Calculated properties

Fe3PtPd2 in Pmmm, (110) surface, 4.3 Å film | BEEF-vdW | near-Fermi-level density of states (DOS, window half-width ≈ 0.2 eV) 0.857 states/eV per atom | highest spin magnetic moment among all atomic sites 3.006 μB
PtPd5Ag4 in P4/mmm, (110) surface, 3.9 Å film | HSE (remark: doubtful) | near-Fermi-level density of states (DOS, window half-width ≈ 0.2 eV) 0.440 states/eV per atom
Y3N2 (11-20) surface in R-3m, 6.9 Å slab | r²SCAN | near-Fermi-level density of states (DOS, window half-width ≈ 0.2 eV) 0.687 states/eV per atom
ZrAgAl, (100) slab, approximately 11 Å thick, with Zn on the outermost Ag sites | HISS | near-Fermi-level density of states (DOS, window half-width ≈ 0.2 eV) 0.336 states/eV per atom
In2Sn7 in P-31m | vdW-DF-cx | near-Fermi-level density of states (DOS, window half-width ≈ 0.2 eV) 0.442 states/eV per atom
Au4GaSnSb2 in I4/mmm | GGA-PBEsol (remark: doubtful) | near-Fermi-level density of states (DOS, window half-width ≈ 0.2 eV) 0.483 states/eV per atom
Sr2CuSi in R3m, (11-20) surface, 4.2 Å film | MS-B86bl | near-Fermi-level density of states (DOS, window half-width ≈ 0.2 eV) 0.654 states/eV per atom
SrScPd2Al (1 0 0) surface in I-4m2, 8.5 Å slab | r²SCAN (remark: doubtful) | near-Fermi-level density of states (DOS, window half-width ≈ 0.2 eV) 0.727 states/eV per atom